First-principles data

Compound  Space group  Case  Method  Remark  Result
α-quartz SiO2  P3221  Cr on Si's site, charge -2, spin 2, about C2 symmetry, nucleus: O with 2 Si at 1.60 to 1.63 Å, 3.47 Å from the atom with the most spin, mean of 2 alike  r²SCAN on HSE06 geometries  in a test radical the isotropic part was over 25% off the all-electron value  ¹⁷O isotropic hyperfine coupling constant -0.30 MHz; oxygen-17 anisotropic hyperfine constant b, defined by A∥ = a + 2b -0.26 MHz
sapphire (aluminum(III) oxide)  -  F_O-H_i, charge +1, spin 1/2, about C1 symmetry, nucleus: O with 4 Al at 1.86 to 2.00 Å and 1 H at 2.00 Å, 2.0 Å from the atom with the most spin  DD-PBE0 on HSE06 geometries  this charge is never the stable one  ¹⁷O isotropic hyperfine coupling constant -49.7 MHz; oxygen-17 anisotropic hyperfine constant b, defined by A∥ = a + 2b -12.1 MHz; ¹⁷O quadrupole coupling constant 2.27 MHz; Voronoi spin population of the atom 0.066 electrons
zinc monoxide  -  Li_Zn-V_Zn, charge -2, spin 1/2, about C1 symmetry, nucleus: O with 3 Zn at 1.93 to 1.94 Å and 1 Li at 1.96 Å, 2.95 Å from the atom with the most spin  DD-PBE0 on HSE06 geometries  -  ¹⁷O isotropic hyperfine coupling constant -6.25 MHz; oxygen-17 anisotropic hyperfine constant b, defined by A∥ = a + 2b -4.88 MHz; ¹⁷O quadrupole coupling constant 2.74 MHz; Voronoi spin population of the atom 0.026 electrons
bixbyite diindium trioxide  -  Si_In-O_i, charge 0, spin 1/2, on the In site with 6 O at a mean 2.19 Å, about C1 symmetry, nucleus: O with 3 In at 2.07 to 2.25 Å and 1 O at 2.09 Å, part of the defect and with the most spin  PBEsol on HSE06 geometries  this charge is never the stable one  ¹⁷O isotropic hyperfine coupling constant -37.1 MHz; oxygen-17 anisotropic hyperfine constant b, defined by A∥ = a + 2b -91.7 MHz; ¹⁷O quadrupole coupling constant -5.75 MHz; Voronoi spin population of the atom 0.583 electrons
baddeleyite-type hafnium(IV) oxide  -  Y_Hf-V_O, charge 0, spin 1/2, on the O site with 3 Hf at a mean 2.08 Å, about C1 symmetry, nucleus: O with 3 Hf at 2.05 to 2.11 Å, 2.11 Å from the atom with the most spin  DD-PBE0 on HSE06 geometries  -  ¹⁷O isotropic hyperfine coupling constant -5.49 MHz; oxygen-17 anisotropic hyperfine constant b, defined by A∥ = a + 2b -3.24 MHz; Voronoi spin population of the atom 0.050 electrons
monoclinic ZrO2  P21/c  C on O's site next to a vacancy of O, charge +1, spin 1/2, on the O site with 4 Zr at a mean 2.21 Å and the O site with 3 Zr at a mean 2.09 Å, about C1 symmetry, nucleus: O with 4 Zr at 2.16 to 2.27 Å, 2.62 Å from the atom with the most spin  PBEsol on HSE06 geometries  this charge is never the stable one  ¹⁷O isotropic hyperfine coupling constant -18.1 MHz; oxygen-17 anisotropic hyperfine constant b, defined by A∥ = a + 2b -10.0 MHz; Voronoi spin population of the atom 0.068 electrons
beta-Ga2O3  C2/m  vacancy of Ga, charge +2, spin 3/2, on the Ga site with 4 O at a mean 1.84 Å, about C1 symmetry, nucleus: O with 1 O at 1.31 Å and 2 Ga at 2.01 to 2.22 Å, 5.48 Å from the atom with the most spin  r²SCAN on HSE06 geometries  a lower, rearranged state exists; the state is in doubt; the ground state is unsure; in a test radical the isotropic part was over 25% off the all-electron value  ¹⁷O isotropic hyperfine coupling constant -17.6 MHz; oxygen-17 anisotropic hyperfine constant b, defined by A∥ = a + 2b -20.9 MHz
hafnium zirconate  #7  C_O-V_O, polar orthorhombic phase, Hf and Zr in alternate (001) planes, charge +3, spin 1/2, on the O site with 1 Hf and 2 Zr at a mean 2.11 Å and the O site with 2 Hf and 1 Zr at a mean 2.11 Å, about C1 symmetry, nucleus: O with 2 Hf at 2.13 to 2.28 Å and 2 Zr at 2.16 to 2.22 Å, 2.69 Å from the atom with the most spin  DD-PBE0 on HSE06 geometries  -  ¹⁷O isotropic hyperfine coupling constant -5.79 MHz; oxygen-17 anisotropic hyperfine constant b, defined by A∥ = a + 2b -5.65 MHz; ¹⁷O quadrupole coupling constant -0.69 MHz; Voronoi spin population of the atom 0.039 electrons